Compound & Space group & System & Theory & Remark & Substitutional energy [eV] \\
\hline
Ti$_3$Sn & Pm-3m & Zr$_{Sn}$, 1 in 8 & r²SCAN & - & 1.57 \\
Ta$_3$V$_2$N$_5$ & P-6m2 & C$_{N}$ (site 1 of 3), 1 in 20 & GGA-PBEsol & - & 1.96 \\
Sc$_4$PtPd$_2$Zn & R-3m & Hf$_{Sc}$ (14-fold site), 1 in 16 & GGA-PBEsol & - & 0.54 \\
ordered Ba$_{0.25}$Sr$_{0.75}$O & Pm-3m & P$_{O}$ (next to 6 Sr), 1 in 16 & MACE-MPA-0+D3(BJ) (machine-learned potential) & - & 5.47 \\
D022 vanadium trialuminide & I4/mmm & Re$_{V}$, 1 in 9 & PET-OMat-S (machine-learned potential) & - & 0.27 \\
Ca$_2$Ag$_4$Al$_5$ & Fmmm & Zn$_{Al}$ (site 3 of 3), 1 in 15 & HSE06 & - & -0.04 \\
ordered Sn$_{0.5}$Ge$_{0.5}$ & P-4m2 & As$_{Ge}$ (next to 2 Ge and 2 Sn), 1 in 16 & GGA-PBEsol & doubtful & 0.12 \\
HfPtNiZn & I-4m2 & Sc$_{Hf}$, 1 in 8 & GGA-PBEsol & - & -0.26 \\
TaPd2 & Immm & Mg substituting for Pd, 1 in 18 & r²SCAN & - & 0.89 \\
rhodium & Fm-3m & Ni$_{Rh}$, 1 in 27 & MACE-MPA-0 (machine-learned potential) & - & 0.18 \\
BaSr$_2$SnN & P2/m & Rb$_{Ba}$, 1 in 6 & SevenNet-0 (machine-learned potential) & - & 1.74 \\
V$_6$RhPt & Pm-3 & Fe$_{Rh}$, 1 in 4 & MS0 & doubtful: it includes the strain energy of another functional's geometry & 0.94 \\